Computed values

We ran RPBE on interstitial C at the (114)[1-10] symmetric tilt grain boundary in C11b WSi2 (one solute atom per 0.82 nm²) (remark: not checked against measurements) and found that its Rice-Wang change in work of separation per solute atom, solute left in its as-cleaved position (negative if embrittling) is -1.49 eV.
We ran DFT (PBEsol) on Mg at a Ni site of the [1-10] Σ9 (221) symmetric tilt grain boundary in NiAl with the CsCl structure (solute coverage of one atom per 0.74 nm²) (remark: not checked against measurements; the cut leaves faces that lie above the crystal's plain ones) and found that its Rice-Wang change in cleavage work per impurity atom (negative when embrittling), impurity at its minimum-energy site on either cleaved surface is -2.01 eV.
We ran DFT (PBEsol) on P at the coincidence interface of Cu(111) with N-terminated wurtzite AlN(000-1) (one solute atom per 0.72 nm², matched at 13:9 surface cells, rotated by 13.9°, AlN strained by -2.2% and -2.2%) (remark: the same calculation in r2SCAN missed its lab check; an idealized interface, with no sites tried inside the AlN; the cell's two interfaces act on each other across the thin layer; the fracture surfaces are metastable; the conductor would break within itself first) and found that its solute-induced change in the work of separation per solute atom in the Rice-Wang model, solute on the Cu side after fracture (negative = embrittling) is -1.05 eV.
When aluminum substituted on an Mo site at the coincidence interface of tetragonal MoSi2(110) with Si-terminated 3C-polytype SiC(111) (0.71 nm² of interface per solute atom, surface cell ratio 4:9, relative rotation 0.1°, residual SiC strain -2% / -2.3%) is calculated with RPBE (remark: the same calculation in r2SCAN missed its lab check; an idealized interface, with no sites tried inside the SiC), the free-surface minus interface segregation energy per solute atom (Rice-Wang, negative = embrittling), with the solute on the MoSi2 fracture surface is -0.81 eV.
We ran DFT (PBEsol) on W-segregated Cu(111)/3C-SiC(-1-1-1) coincidence interface, C-terminated (0.72 nm² of interface per solute atom, surface cell ratio 13:9, relative rotation 13.9°, residual SiC strain -1.4% / -1.4%) (remark: the same calculation in r2SCAN missed its lab check; an idealized interface, with no sites tried inside the SiC; includes a transfer of charge that parted faces wouldn't have) and found that its free-surface minus interface segregation energy per solute atom (Rice-Wang, negative = embrittling), with the solute on the SiC fracture surface is -1.37 eV.
We ran DFT (PBEsol) on Sb at the Σ5 symmetric tilt grain boundary with [001] tilt axis and (210) GB plane in bcc Mo (solute coverage of one atom per 0.89 nm²) (remark: only its sign in r2SCAN was checked against measurements) and found that its Rice-Wang change in cleavage work per impurity atom (negative when embrittling), impurity at its minimum-energy site on either cleaved surface is -2.71 eV.
When C54 TiSi2 with Mn substituted on Si sites at the (113) twin boundary (one impurity atom per 0.72 nm², a being the shortest cell edge and c the longest) is calculated with DFT (PBEsol) (remark: not checked against measurements; the fracture surfaces are metastable; may depend strongly on the coverage), the Rice-Wang change in cleavage work per impurity atom (negative when embrittling), impurity at its minimum-energy site on either cleaved surface is 0.80 eV.
We ran DFT (PBEsol) on Pd segregant at the N-terminated Ru(0001)/TiN(111) coincidence interface (1.01 nm² of interface per solute atom, surface cell ratio 16:13, relative rotation 13.9°, residual TiN strain 0.3% / 0.3%) (remark: the same calculation in r2SCAN missed its lab check; an idealized interface, with no sites tried inside the TiN) and found that its free-surface minus interface segregation energy per solute atom (Rice-Wang, negative = embrittling), with the solute on the TiN fracture surface is 0.55 eV.
We ran DFT (PBEsol) on O substituting for N at the Σ3 (112)[1-10] symmetric tilt grain boundary in rock-salt TiN (solute coverage of one atom per 0.88 nm²) (remark: not checked against measurements) and found that its Rice-Wang change in cleavage work per impurity atom (negative when embrittling), impurity at its minimum-energy site on either cleaved surface is -0.94 eV.
We ran DFT (PBEsol) on Ti_Si at the CoSi2(111) (Si-terminated)/TaN(0001) (WC-type, N-terminated) coincidence interface (0.86 nm² of interface per solute atom, surface cell ratio 7:12, relative rotation 10.9°, residual TaN strain -2.2% / -2.2%) (remark: the same calculation in r2SCAN missed its lab check; an idealized interface, with no sites tried inside the TaN; a lower structure may exist; the clean interface may be only metastable; the conductor would break within itself first; the fracture surfaces are metastable) and found that its free-surface minus interface segregation energy per solute atom (Rice-Wang, negative = embrittling), with the solute on the TaN fracture surface is -0.58 eV.
We ran DFT (PBEsol) on TaN (WC prototype), (11-22) twin boundary, H interstitial (solute coverage of one atom per 0.84 nm²) (remark: not checked against measurements) and found that its Rice-Wang change in cleavage work per impurity atom (negative when embrittling), impurity at its minimum-energy site on either cleaved surface is -0.58 eV.
When Zr solute at the Σ5(310)[001] STGB in fcc Al (solute coverage of one atom per 1.01 nm²) is calculated with DFT (r2SCAN) (remark: only its sign was checked against measurements; may depend on the cell's size), the Rice-Wang change in cleavage work per impurity atom (negative when embrittling), impurity at its minimum-energy site on either cleaved surface is 0.88 eV and the change in work of separation per unit area (solute at its most stable site on either fracture surface) is 0.14 J/m².
We ran DFT (PBEsol) on Mg substituting for Al at the Σ11 (113)[1-10] symmetric tilt grain boundary in L12 Al3Sc (one solute atom per 1.11 nm²) (remark: not checked against measurements) and found that its Rice-Wang change in cleavage work per impurity atom (negative when embrittling), impurity at its minimum-energy site on either cleaved surface is -0.52 eV.
We ran DFT (PBEsol) on Ru occupying Ni sites at the coincidence-lattice interface of NiAl(110) against Ta-terminated TaN(0001) (WC structure) (1.51 nm² of interface per solute atom, surface cell ratio 13:20, relative rotation 16.1°, residual TaN strain 1.5% / -0.6%) (remark: the same calculation in r2SCAN missed its lab check; an idealized interface, with no sites tried inside the TaN; the conductor would break within itself first) and found that its free-surface minus interface segregation energy per solute atom (Rice-Wang, negative = embrittling), with the solute on the NiAl fracture surface is 0.23 eV.
When In at the coincidence interface of Ru(0001) with β-Si3N4(0001) (1.58 nm² of interface per solute atom, surface cell ratio 25:3, relative rotation 30°, residual Si3N4 strain 2.6% / 2.6%) is calculated with DFT (r2SCAN) (remark: this method missed its lab check; an idealized interface, with no sites tried inside the Si3N4; may not be fully relaxed; the fracture surfaces are metastable; includes a transfer of charge that parted faces wouldn't have), the free-surface minus interface segregation energy per solute atom (Rice-Wang, negative = embrittling), with the solute on the Si3N4 fracture surface is 0.11 eV and the ΔW_sep (solute on the Si3N4 fracture surface) is 0.01 J/m².
We ran DFT (PBEsol) on Ti at the Ir(111)/bcc Ta(110) coincidence interface (one solute per 0.77 nm² of interface, lattice-matched at 6:5 surface cells with a 19.5° twist, mismatch strain of 0.8% and -1.3% taken up by Ta) (remark: the same calculation in r2SCAN missed its lab check; an idealized interface, with no sites tried inside the Ta; the conductor would break within itself first) and found that its solute-induced change in the work of separation per solute atom in the Rice-Wang model, solute on the Ir side after fracture (negative = embrittling) is -0.46 eV.